First-principles data

We ran TASK on r2SCAN geometries on P63mc 4H-SiC with 2.78% Al occupancy of the C sublattice (1.3×10²¹ cm⁻³) (periodic array of neutral dopants, site beside 4 Si (quasi-cubic), at the undoped r2SCAN lattice, site symmetry 3m, no spin-orbit coupling) (remark: not checked against measurements; another form is close in energy, and other methods may prefer it) and found that its shift on doping of the lowest level into which the valence band edge splits (majority spin) is -0.178 eV, its spectral weight of the lowest level into which the valence band edge splits (majority spin) is 78 %, its shift on doping of the second-lowest level into which the valence band edge splits (majority spin) is 1.455 eV and its spectral weight of the second-lowest level into which the valence band edge splits (majority spin) is 15 %.
We ran LAK on r2SCAN geometries on InGaZnO4:Sn (R3m, 25% substitution on the Zn site, [Sn] = 3.1×10²¹ cm⁻³) (crystal with Ga and Zn in separate layers, periodic array of neutral dopants, at the undoped r2SCAN lattice, no spin-orbit coupling) (remark: not checked against measurements) and found that its shift on doping of the lowest level into which the valence band edge splits is -0.716 eV, its spectral weight of the lowest level into which the valence band edge splits is 13 %, its shift on doping of the second-lowest level into which the valence band edge splits is -0.404 eV and its spectral weight of the second-lowest level into which the valence band edge splits is 70 %.